Ag3Al4 [R3] by GGA-PBEsol => density of states within about 0.4 eV of the Fermi level 0.330 states/eV per atom